{"compound": "NaMnAs", "space_group": "P4/nmm", "method": "DFT (PBE)", "max. atomic spin moment ms [μB]": 3.283, "measured": "ordered moment = 4.01 μB (PbFCl type, for Mn, extrapolated to 0 K)"}
{"compound": "W(110) surface", "system": "6.7 Å slab", "method": "revPBE", "density of states within about 0.2 eV of the Fermi energy [states/eV per atom]": 0.844}
{"compound": "rhombohedral NbNaO3(11-20) surface", "space_group": "R3c", "system": "8.2 Å slab", "method": "DFT (PBEsol)", "ionization potential (IP) [eV]": 6.86}
{"compound": "ZrHf5(11-20) surface", "space_group": "P-6m2", "system": "9.5 Å slab", "method": "DFT (r2SCAN)", "remark": "doubtful", "density of states within about 0.2 eV of the Fermi energy [states/eV per atom]": 0.558}
{"compound": "InSc2YN4", "space_group": "I-4m2", "system": "tin substituting for indium (Sn_In), -0.75% biaxial strain in the (001) plane, 1/5 doping", "method": "r2SCAN+D3(BJ)", "substitutional energy [eV]": 1.12}
{"compound": "CuAl4", "space_group": "Immm", "system": "(110) surface, 9.0 Å film", "method": "DFT (PBE)", "remark": "doubtful: it includes the strain energy of another functional's geometry", "surface energy γ [J m-2]": 0.78}
{"compound": "ordered Hf0.6Zr0.4Se2", "space_group": "P-3m1", "system": "neutral zirconium vacancy (V_Zr), 45-atom host supercell", "method": "PBE+D3(BJ)", "mean radial displacement of the defect's first coordination shell (positive outward) [angstrom]": -0.137, "max. displacement of host atoms [angstrom]": 0.142}
{"compound": "Re2W5", "space_group": "C2/m", "method": "DFT (PBEsol)", "mean atomic volume [A^3/atom]": 15.4}
{"compound": "MoNbS4", "space_group": "Cm", "method": "PBE+D3(BJ)", "E_f [eV/atom]": -1.08}
{"compound": "Y2Sc3N5", "space_group": "I4/mmm", "system": "neutral nitrogen vacancy (V_N) (next to 6 Sc), 50-atom host supercell", "method": "DFT (PBE)", "theoretical widest gap in the density of states around EF [eV]": 0.273, "theoretical occupied-unoccupied gap [eV]": 0.000}
{"compound": "ordered Hf0.25Ti0.75N", "space_group": "C2/m", "method": "DFT (PBEsol)", "minimum atomic pair distance r_min [angstrom]": 2.067}
{"compound": "ordered NbWS0.5Se3.5", "space_group": "Pm", "method": "PBE+D3(BJ)", "mean atomic volume [A^3/atom]": 20.2}